Formula  Method  m*_DOS (electrons) [mₑ]  CB effective density of states at room temperature [per cm³]  Hole effective mass mp* [mₑ]  mdh* [mₑ]  Effective valence band density of states (300 K) [per cm³]  Energy spacing of the two uppermost valence bands [eV]  experimental value
zinc-blende copper(I) chloride  r²SCAN  0.28  3.8e+18  1.7  4.6  2.5e+20  0.00  hole mass = 2.01 m_e (from emission band temperature shift, exciton-electron collision emission)